DFT results

r2SCAN with HSE06 band edges gives a Ga vacancy (Vac_Ga) in orthorhombic GaVO4 (gallium orthovanadate) (space group Cmcm) (remark: further charges may be stable) a zero phonon line (electron capture at charge -2) of 3.02 eV, a relaxation energy (electron capture at charge -2) of 1.13 eV, a mean phonon energy (electron capture at charge -2) of 83 meV, a lower bound on the Huang Rhys factor (electron capture at charge -2) of 13.6, a classical barrier to nonradiative capture (electron capture at charge -2) of 0.78 eV and an emission peak if radiative (electron capture at charge -2) of 1.88 eV.
r2SCAN+rVV10 with HSE06 band edges gives a Sr dopant on a Rb site (Sr_Rb) in monoclinic Rb3Tl2I5 (space group C2/m) (Wyckoff 4i, at 0.2 0 0.8 in direct coordinates) (remark: further charges may be stable) a zero phonon line (hole capture at charge 0) of 3.10 eV, a relaxation energy (hole capture at charge 0) of 0.96 eV, a mean phonon energy (hole capture at charge 0) of 6 meV, a lower bound on the Huang Rhys factor (hole capture at charge 0) of 157.3, a classical barrier to nonradiative capture (hole capture at charge 0) of 1.20 eV and an emission peak if radiative (hole capture at charge 0) of 2.15 eV.